Calculated properties

Within transition-state theory on rev-vdW-DF2//r²SCAN+rVV10, the reaction N-[C3H7Cl2Si]* + Hf(NMe2)4 → N-Hf(NMe2)3* + [C3H7Cl2Si]NMe2 (Hf(NMe2)4 = tetrakis(dimethylamido)hafnium) at a full inhibitor layer of trichloro(propyl)silane (bound by Si(nPr)Cl3 + H* → SiC3H7Cl2* + HCl; 2.6 per nm²), less one molecule per cell, on amorphous Si₃N₄ with surface densities of 4.3 NH₂ and 4.3 NH per nm² (1.16 nm² cell, gas at 10 Pa) (remark: not checked against measurements; a higher saddle may lie on the way; from a constrained structure, not a true saddle; its edge-sharing tetrahedra may be unusually reactive; one patch of a glass that a learned potential made; the separated products may be too high; the slab has a lower form; with estimated vibrations) is found to have a log10 of the site-normalized net reaction rate in s⁻¹ at 150 °C, with competing channels neglected of -36.6, a log10 of the site-normalized net reaction rate in s⁻¹ at 250 °C, with competing channels neglected of -30.9 and a log10 of the site-normalized net reaction rate in s⁻¹ at 350 °C, with competing channels neglected of -27.0.
Within RPBE//rev-vdW-DF2, the NH₂ adlayer on the Si-terminated ZrSi₂(021) surface (c < a < b) (0.92 nm² cell) (remark: not checked against measurements) is found to have an adlayer formation energy per adsorbate at 1.1/nm², with gaseous NH₃ and H₂ as reference states of -0.99 eV, an adlayer formation energy per adsorbate at 4.4/nm², with gaseous NH₃ and H₂ as reference states of -0.53 eV and an adlayer formation energy per adsorbate at 6.6/nm², with gaseous NH₃ and H₂ as reference states of -0.34 eV.
Within HISS, amorphous gallium zinc oxide (1:1 Ga:Zn) with one O replaced by N (at an O site originally bonded to Ga at 1.79 Å, Zn at 1.90 Å, Zn at 1.95 Å) (remark: a learned potential made the glass; not checked against measurements, and a related check on crystals missed; a single hole may be bound too weakly; one site in one model) is found to have a (0/-) thermodynamic transition level below the conduction band edge of 1.29 eV and a (0/-) thermodynamic transition level above the valence band edge of 2.47 eV.
the gas-phase dipolar dissociation e⁻ + W(C₂H₄)(CO)₄ → W(CO)₄⁻ + C₂H₄⁺ + e⁻ was studied in r²SCAN-D4//ωB97X-D3(BJ) (remark: not checked against measurements), where its thermodynamic threshold energy at 0 K equals 9.80 eV.
Within a collision-limit estimate on CCSD(T)//PBE0-D3(BJ), the gas-phase reaction SiH2(PMe3) → SiH2 + PMe3 (remark: not checked against measurements) is found to have a maximum possible log10 k∞ at 200 °C, k∞ in s⁻¹ of 0.1, a maximum possible log10 k∞ at 300 °C, k∞ in s⁻¹ of 3.1 and a maximum possible log10 k∞ at 400 °C, k∞ in s⁻¹ of 5.1.
Sb substituting for Cu at the Σ5 (310)[001] symmetric tilt grain boundary in fcc Cu (one Sb atom per 0.20 nm² of boundary, pulled along its normal at 0 K with the lateral lattice held, 40-site bicrystal 3.6 Å across at its narrowest with boundaries 12 Å apart, strain counted from the clean bicrystal's length, tension positive) was studied in PBEsol, where its σ_n at ε = 18% equals 14.6 GPa and its σ_n at ε = 18.75% equals 14.6 GPa.
gaseous [InMe2(NMe2)]2 was studied in PBE0-D3(BJ), where its magnitude of the dipole moment equals 0.42 D, its ε_HOMO equals -6.37 eV, its theoretical E_gap (HOMO-LUMO) equals 5.91 eV, its zero-point energy (ZPE) equals 806.0 kJ mol⁻¹, its standard molar entropy at 298 K equals 645 J/(mol K) and its strongest IR band position (harmonic) equals 2981 cm⁻¹.
The removal of one surface atom as HfBr4(g) on initially bare amorphous HfO2, after adsorbing 7.5 HBr per nm² (1.20 nm² cell) was studied in rev-vdW-DF2//r²SCAN+rVV10 (remark: not checked against measurements; a rebuilt layer, which a real surface needn't reach; an upper bound; one patch of a glass that a learned potential made), where its energy cost of removal at the easiest site found, with any ligands abstracted from the surface equals 1.85 eV.